Calculated properties

r²SCAN predicts that Ba2LuO3(O2) (#8) (remark: the magnetic order is undecided) has a largest site-resolved magnetic moment of 0.31 μ_B, a magnetic polarization J of 0.09 T and an energy of the lowest non-ferromagnetic order relative to the ferromagnetic state of 0.0 meV per magnetic atom.
r2SCAN+U gives La2TbTiO6 (#14) a volume per atom of 14.1 Å3/atom.
r²SCAN gives Zr2SiN4 (P21/m) a formation energy from the elements of -1.57 eV per atom.
r2SCAN+DMFT at 600 K, paramagnetic predicts that Sr3Tc4O12 (#166) (double counting: following, bands: r2scan, kelvin: 600) has a PM-state E_gap (DMFT) of 0.0 eV, a DMFT local moment m_loc on long timescales of 1.68 μ_B and a DMFT instantaneous local magnetic moment of 2.27 μ_B.